ωB97X-D3(BJ) predicts that a reaction intermediate of HfF4 + BCl3 → HfClF3 + BCl2F (ligand exchange, gas phase) (singlet spin state, old bonds retained alongside the new) has a Hf–F distance (bond broken in the reaction) of 2.31 Å, a Hf–F Mayer BO (bond cleaved in the reaction) of 0.25, a B–Cl distance (bond broken in the reaction) of 1.90 Å, a B–Cl Mayer BO (bond cleaved in the reaction) of 0.92, a Hf-Cl bond distance (bond that forms during the reaction) of 2.68 Å and a Hf-Cl Mayer bond order (bond formed by the reaction) of 0.43.